DFT results

bare Cu2O(111), reaction WF6 → WF5* + F* (dissociative adsorption), calculated in a cell of 1.24 square nanometers / r2SCAN+rVV10 / calculated gap of the thin slab with its surface states (before the step) 0.88 eV
α-cristobalite SiO2(101) with 4.9 single silanols per nm², reaction Y-O-H* + SiH3(NiPr2) → Y-O-SiH3* + HNiPr2 (next cycle's ligand exchange; following O-H* + YCp3 → O-Y(C5H5)2* + CpH and then O-Y(C5H5)2* + H2O → O-Y(C5H5)(OH)* + CpH and then O-Y(C5H5)(OH)* + H2O → O-Y(OH)2* + CpH; the grafted Y is bonded to three O and one OH of the surface), 1.63 nm² cell / HSE06-D3(BJ)//r2SCAN+rVV10 (remark: a surface group had already gained or lost an atom, unlike in the equation; the reference surface relaxed to a lower form; the starting fragment isn't quite the equation's) / calculated gap of the thin slab with its surface states (before the step) 6.53 eV / highest occupied level of the slab (before the step, relative to vacuum) -7.69 eV / lowest unoccupied level of the slab (before the step, relative to vacuum) -1.17 eV / calculated gap of the thin slab with its surface states (at the transition state) 5.02 eV / calculated gap of the thin slab with its surface states (after the step, with any gaseous product gone) 6.38 eV / highest occupied level of the slab (after the step, with any gaseous product gone, relative to vacuum) -7.89 eV
H-covered AlN(000-1), reaction GaCl3(g) + H* → GaCl2* + HCl(g) (exchange with a surface group; the molecule's Cl atom bonds to the surface group's H atom, and the rest of the molecule stays on the surface) at a surface N atom, H on three top atoms in four, 1.00 nm² cell / HSE06-D3(BJ)//r2SCAN+rVV10 (remark: its k-points omit Γ, so the gap may be too wide) / calculated gap of the thin slab with its surface states (before the step) 4.05 eV / highest occupied level of the slab (before the step, relative to vacuum) -4.80 eV / lowest unoccupied level of the slab (before the step, relative to vacuum) -0.75 eV / calculated gap of the thin slab with its surface states (after the step, with any gaseous product gone) 4.59 eV / highest occupied level of the slab (after the step, with any gaseous product gone, relative to vacuum) -6.28 eV / lowest unoccupied level of the slab (after the step, with any gaseous product gone, relative to vacuum) -1.69 eV
(110) surface of silicon with every outermost atom terminated by a single hydrogen atom, etch step H(g) → H (on the site's neighbour Si), with the surface's Si-Si parted (the first reaction of H• near the Si-Si chain bond of (*Si)(*SiH)2SiH), computational cell spanning 1.25 nm² in the surface plane / r2SCAN+rVV10 (remark: its k-points omit Γ, so the gap may be too wide) / calculated gap of the thin slab with its surface states (before the step) 2.07 eV / calculated gap of the thin slab with its surface states (with the products adsorbed) 1.13 eV
(0001) surface of β-Si3N4 terminated by Cl (6.0 nm⁻²) and NH (6.0 nm⁻²), etch step (*N)2(*NH)SiCl + HCl(g) → (*N)(*NH)SiCl2 + *NH (HCl breaking the Si-N back bond (to *N)), computational cell spanning 1.50 nm² in the surface plane / HSE06-D3(BJ)//r2SCAN+rVV10 (remark: one edge is a state of the slab's back; the saddle covers only a later part of the step; the saddle may be that of another motion) / calculated gap of the thin slab with its surface states (at the transition state) 4.97 eV
bare amorphous Al2O3, etch step *OH + *OH → *O + H2O(g) (H2O forming from OH and a neighbouring OH; once the site has reacted with 2 HCl), at a site with one O that starts bonded to H at 0.97, Al at 1.85, Al at 1.88 and Al at 2.40 Å, whose 0.97 Å bond breaks, 1.11 nm² cell / HSE06-D3(BJ)//r2SCAN+rVV10 (remark: one patch of a glass that a learned potential made; the initial surface may have a lower form) / calculated gap of the thin slab with its surface states (before the step) 5.56 eV / highest occupied level of the slab (before the step, relative to vacuum) -8.43 eV / lowest unoccupied level of the slab (before the step, relative to vacuum) -2.87 eV
H-covered GaP(001)-2×2, reaction Zn(C2H5)2(g) + H* → ZnC2H5* + C2H6(g) (exchange with a surface group; the molecule's C atom bonds to the surface group's H atom, and the rest of the molecule stays on the surface) at a surface P atom, one H on each dimer, 1.18 nm² cell / HSE06-D3(BJ)//r2SCAN+rVV10 (remark: its k-points omit Γ, so the gap may be too wide) / calculated gap of the thin slab with its surface states (before the step) 2.46 eV / highest occupied level of the slab (before the step, relative to vacuum) -5.36 eV / lowest unoccupied level of the slab (before the step, relative to vacuum) -2.90 eV / calculated gap of the thin slab with its surface states (at the transition state) 2.41 eV / calculated gap of the thin slab with its surface states (after the step, with any gaseous product gone) 2.44 eV / highest occupied level of the slab (after the step, with any gaseous product gone, relative to vacuum) -5.14 eV
MgO(111) with a hydroxylated surface of 13.1 bridging OH/nm², etch step *Mg + *OH + HF(g) → *Mg-F + H2O(g) (HF turning OH into H2O), computational cell spanning 0.91 nm² in the surface plane / HSE06-D3(BJ)//r2SCAN+rVV10 / calculated gap of the thin slab with its surface states (before the step) 3.80 eV / highest occupied level of the slab (before the step, relative to vacuum) -4.52 eV / lowest unoccupied level of the slab (before the step, relative to vacuum) -0.72 eV / calculated gap of the thin slab with its surface states (after the step, with any gaseous product gone) 3.86 eV / highest occupied level of the slab (after the step, with any gaseous product gone, relative to vacuum) -4.82 eV / lowest unoccupied level of the slab (after the step, with any gaseous product gone, relative to vacuum) -0.95 eV
adsorbate-free Si0.5Ge0.5(100)-p(2×2) (buckled dimers), etch step COF2(g) → COF (on 1 Ge and 1 Si) + F (on 1 Si) (COF2 breaking its C-F bond), computational cell spanning 1.22 nm² in the surface plane / HSE06-D3(BJ)//r2SCAN+rVV10 (remark: its k-points omit Γ, so the gap may be too wide; one random arrangement of the alloy; the saddle covers only a later part of the step) / calculated gap of the thin slab with its surface states (at the transition state) 1.04 eV
NH2/OH/NH-terminated a-Si2N2O (1.7, 3.4 and 3.4 groups/nm², respectively), etch step (*O)SiF3 + HF(g) → *OH + SiF4(g) (HF breaking the last Si-O back bond, with a neighbouring group of the surface as the proton's relay; once the site has reacted with 2 HF; the site also has a dative bond to *NH2), Si site (starting bonds F 1.64, F 1.64, F 1.67, N 1.74, O 1.77 Å) whose 1.77 Å bond is broken, cell area 1.18 nm² / HSE06-D3(BJ)//r2SCAN+rVV10 (remark: one patch of a glass that a learned potential made; one site of one small amorphous model; the reference surface relaxed to a lower form; the surface is metastable, as it has a lower form) / calculated gap of the thin slab with its surface states (before the step) 5.29 eV / highest occupied level of the slab (before the step, relative to vacuum) -6.74 eV / lowest unoccupied level of the slab (before the step, relative to vacuum) -1.46 eV
clean (001) face of ZrO2 in the monoclinic phase, etch step *Zr + *OH + HCl(g) → *Zr-Cl + H2O(g) (HCl turning OH into H2O; once the site has reacted with 1 HCl), computational cell spanning 1.07 nm² in the surface plane / HSE06-D3(BJ)//r2SCAN+rVV10 (remark: the reference surface relaxed to a lower form; the surface is metastable, as it has a lower form) / calculated gap of the thin slab with its surface states (before the step) 5.07 eV / highest occupied level of the slab (before the step, relative to vacuum) -8.16 eV / lowest unoccupied level of the slab (before the step, relative to vacuum) -3.10 eV / calculated gap of the thin slab with its surface states (after the step, with any gaseous product gone) 5.07 eV / highest occupied level of the slab (after the step, with any gaseous product gone, relative to vacuum) -8.72 eV / lowest unoccupied level of the slab (after the step, with any gaseous product gone, relative to vacuum) -3.65 eV
fluorinated wurtzite ZnO (0001) surface carrying 5.6 bridging F atoms per nm², etch step *ZnF2 + HF(g) → *ZnF2-F + H (on 1 O), where F is shared with Zn and Zn (HF splitting its H-F bond), computational cell spanning 1.08 nm² in the surface plane / r2SCAN+rVV10 (remark: the polar slab has an unscreened field) / calculated gap of the thin slab with its surface states (before the step) 1.59 eV / calculated gap of the thin slab with its surface states (after the step, with any gaseous product gone) 1.63 eV